Simulation summary

| compound | space group | functional | maximum ρλ over the transport axes [×10⁻¹⁶ Ω m²] |
|---|---|---|---|
| TaRhPd | I4mm | r2SCAN | 23.3 |
| ZnHf3N2 | P63/mmc | r2SCAN | 17.5 |